Formula, Symmetry, Case, Method, Remark, Result
BiCaBaAsO6, "R3, no. 146", -, r2SCAN, without LO-TO splitting, top optical phonon 675 cm⁻¹
Zn3MgGe2O8, "R-3m, no. 166", -, SevenNet-l3i5 (machine-learned potential), -, bulk modulus 164 GPa
Ca2AgSb, Fm-3m, -, LDA, -, bulk modulus 50 GPa
intermetallic CaIrSn, "P4/nmm, no. 129", -, PET-OMat-S (machine-learned potential), -, shear modulus (Hill average) 37.28 GPa; Young's modulus (Hill average) 93.86 GPa; elastic constant C11 136.0 GPa; elastic constant C12 42.82 GPa; elastic constant C13 37.00 GPa; elastic constant C33 90.48 GPa
intermetallic Sc6CuAuIn4, "I4/mmm, no. 139", -, WC, -, density of states within about 0.4 eV of the Fermi level 0.851 states/eV per atom
intermetallic RhPtNiAl3, "P3m1, no. 156", "-4.5% (0001) biaxial strain, out-of-plane dimension fixed", r2SCAN, -, mean distance to the nearest neighbour 2.460 Å; shortest distance from Rh to its first shell of neighbours 2.460 Å; longest distance from Rh to its first shell of neighbours 2.900 Å
Ge5SSe2Te2, "R3m, no. 160", -, PBEsol, -, volume 23.0 Å³ per atom
intermetallic Mo2Ru3Ag3, "Amm2, no. 38", -, r2SCAN, -, electron-phonon coupling constant λ 0.611; electrons' mean free path at 300 K 2.503 nm